Q: What does RPBE//r2SCAN+rVV10 give for the reaction NiH* + Cl* + H2(g) → NiH2* + HCl(g) at the added Ni atom (originally bonded to 4 Cl) on NiCl2(10-14) with one added NiCl2 unit (1.44 nm² cell) (remark: not checked against measurements; a state may be metastable; another spin state is close in energy)?
A: The ΔE of ligand uptake is 1.45 eV.

Task: estimate the CCSD(T)//ωB97X-D3(BJ) result for gaseous Ti(vinyl)4 (name: tetravinyltitanium) (remark: not checked against measurements).
Answer: ionization energy without geometry relaxation 9.48 eV and adiabatic ionisation potential (AIP) for forming the rearranged cation 5.20 eV

Task: estimate the r²SCAN result for Si dangling-bond defect of the Si_2O≡Si type near the interface of HfO₂ on Si(001) (0.4 Å into the Si from interface 1, the upper (001) face of Si against HfO2, total charge 0, reaction: Si• + HCl → Si-Cl + H) (remark: one path at one site in one model; the released atom ends up bonded, not free; the start was held apart, and is no minimum; a doubtful saddle; no saddle lies above both ends; the climb out of an intermediate well exceeds this barrier; more than one step, with one saddle converged; not checked against measurements).
Answer: E_a (forward) 0.00 eV

Task: estimate the r2SCAN on r2SCAN+rVV10 geometries result for a surface O atom (bonded to Mo of the adsorbate; 4.5 Å above the adsorbate-free surface's top heavy atom) beside reacted MoF6 (split into F5MoO (with O from the slab, on Zn) and F (on Zn)) on bare wurtzite ZnO(10-10) surface (adsorbate coverage of 0.75 per nm²) (remark: other products may be lower).
Answer: ground-state q_Bader(O) -0.69 e

Q: What does BEEF-vdW + harmonic transition-state theory on rescaled rev-vdW-DF2 geometries and vibrations give for outward hopping of atomic O at the Pd(111) facet (oxygen overlayer of 5.0 atoms/nm² (3 per cell), most loosely bound atom migrating from its most stable interstitial site in the top 2.15 Å to its most stable adsorption site, others left adsorbed) (remark: not checked against measurements)?
A: The log₁₀[k(200 °C)/s⁻¹] is 11.9, the log₁₀[k(300 °C)/s⁻¹] is 12.1 and the log₁₀[k(400 °C)/s⁻¹] is 12.2.

Task: estimate the PBEsol on rescaled r2SCAN geometries result for cleavage fracture on (001) planes in titanium dioxide (TiO₂) (P4₂/mnm) (rutile structure, cleaved between atomic layers 1.48 Å apart, both surfaces terminated by Ti and O) (remark: not checked against measurements; may depend on the slab's thickness).
Answer: relaxed work of separation W_sep in the 1×1 surface cell (both surfaces combined) 2.98 J/m²

Task: estimate the r²SCAN result for fluorine interfacial diffusion at the coincidence-lattice interface of Ru(0001) against Ti-terminated TiN(111) (16:13 lattice match, 13.9° rotation, strains of 0.3% and 0.3% in TiN) (remark: this method missed its lab check; an idealized interface).
Answer: diffusion activation energy along [2-1-10], including any defect formation 2.04 eV, diffusion activation energy along [01-10], including any defect formation 2.04 eV, activation energy in the easiest direction minus the bulk value 0.10 eV and Q_gb,min − Q_bulk + E_seg -3.48 eV

Task: estimate the optB88-vdW//rev-vdW-DF2 result for the elementary step O₂* → 2O* on Rh(111) in the presence of 9.9 CO* per nm² (simulation cell of 1.01 nm² in the surface plane) (remark: the same calculation in rev-vdW-DF2 missed its lab check on clean surfaces' barriers; any barrier to entering the layer is left out).
Answer: TS energy vs. gas-phase reactant -0.94 eV

Task: estimate the transition-state theory with Eckart tunneling on CCSD(T)//ωB97X-D3(BJ) result for VOCl₃ + SiH₂Cl₂ → VH(O)Cl₂ + SiHCl₃ (gas-phase ligand exchange) (remark: not checked against measurements; its basis overbinds saddles with such heavy atoms, so the barrier is probably too low).
Answer: log10 k at 100 °C (high-pressure limit, k in cm³ molecule⁻¹ s⁻¹) -29.3, log10 k at 200 °C (high-pressure limit, k in cm³ molecule⁻¹ s⁻¹) -26.3, log10 k at 300 °C (high-pressure limit, k in cm³ molecule⁻¹ s⁻¹) -24.4 and log10 k at 400 °C (high-pressure limit, k in cm³ molecule⁻¹ s⁻¹) -23.0

Q: What does RPBE//rev-vdW-DF2 give for MoI₄* + SiH₃* → MoI₃* + SiH₃I* over the Mo/Si-terminated (110) surface of the tetragonal polymorph of MoSi₂ (remark: this method puts whole depositions too far uphill)?
A: The ΔE_rxn (species adsorbed separately) is 0.22 eV.

Q: What does r²SCAN give for Se incorporated on the O sublattice in trigonal lithium niobate (remark: this charge state isn't settled)?
A: The nearest-neighbour distance d_NN of Se (neighbour: Li), charge -1 is 2.26 angstrom and the selenium displacement from the lattice site in the -1 charge state is 0.44 angstrom.

Task: estimate the HSE result for Ga at the Si site near the SiO₂-on-GaN polar-face interfaces (depth 2.5 Å in a-SiO₂ from interface 1 with the Ga face (0001) of GaN, site with 4 O neighbours) (remark: one site in one model).
Answer: net spin magnetic moment in charge state -1 0.00 Bohr magnetons, d_min of the Ga atom (bond to O, q = -1) 1.783 angstrom and Q(Ga) from IAO analysis, charge state -1 1.22 e